With DFT (r2SCAN), we obtain for Rh (Fm3̄m) ((111) biaxial tension, equal in-plane strains, zero out-of-plane normal stress) (remark: run without spin, though a magnetic state lies lower at the highest stress) a lowest Christoffel eigenvalue ρv² over all propagation directions (8% biaxial strain) of 44.7 GPa.
Calculations on H_{Sb} in B3 AlSb (defect charge -2, off-center H resembling an interstitial next to a vacancy, scattering by free carriers excluded, 1e20 defects per cm³) with r²SCAN + T-matrix and Boltzmann transport (remark: this method missed its lab check on dopants that give free carriers; the defect's scattering is probably a little low; rough, as an atom is too loosely held to be harmonic) yield a relative lowering of the 300 K lattice thermal conductivity of 87 % and an increase in thermal resistivity at room temperature of 100 m K/kW.
Calculations on the LaCl₂ + Cl channel of gas-phase LaCl₃ dissociation with CCSD(T)//ωB97X-D3(BJ) (remark: not checked against measurements) yield a BDE(0 K) of 5.27 eV.
With optB88-vdW//rev-vdW-DF2, we obtain for the reaction RuO(Me-amd)* → Ru(Me-amd)* + O* on Ru(0001) (Me-amd: N,N'-dimethylacetamidinate) (remark: this method puts whole depositions too far uphill) a reaction energy with each species adsorbed separately of -0.22 eV.
With PBEsol on r²SCAN geometries, we obtain for an interstitial Mo atom in amorphous hydrogenated silicon nitride, a-SiN:H, containing 20 at.% H (averaged over the lowest-energy site in each cell) (remark: not checked against measurements; the glass is a bond-switching model; this method may prefer other sites; the guest binds to a flaw of the glass in some cells) a (3+/2+) thermodynamic transition level above the valence band edge of 0.23 eV.
Calculations on the Hf–W pair (neutral atoms, isolated) (lowest state identified, negative values mean the tungsten end is negative) with scalar-relativistic r²SCAN yield a μ(R = 1.5 Å) of -0.77 D, a μ(R = 1.6 Å) of -1.57 D, a μ(R = 1.8 Å) of -1.60 D, a μ(R = 2 Å) of -1.08 D and a μ(R = 2.2 Å) of -0.82 D.
Calculations on the aqueous cleavage of the Si-F bond of Si(OH)2F-F by acid hydrolysis with H3O⁺ (3 further explicit waters, etchant at 1 mol/L, associative path) with PBE0-D3(BJ)/SMD//B3LYP-D4 (remark: this method missed its lab check; the change with temperature is unreliable; probably too high, as the hydronium must stay beside the bond) yield a log10 of the Eyring rate constant per bond (s⁻¹) at 80 °C and 1 M etchant of -2.1 and a log10 of the Eyring rate constant per bond (s⁻¹) at 160 °C and 1 M etchant of -1.5.
Calculations on an O atom (bonded to 2 In and 2 Ga; 3.65 Å from the defect) at interstitial H (charge +1; as a hydroxyl; nearest metals In at 2.5 Å, In at 2.6 Å, Ga at 2.6 Å, In at 2.6 Å and In at 2.7 Å) in amorphous In-Ga-O with In:Ga = 2:1 with DFT (r2SCAN) (remark: such values missed their lab check; a learned potential made the glass) yield a C_Q(¹⁷O) of 2.62 MHz and an EFG tensor asymmetry of 0.68.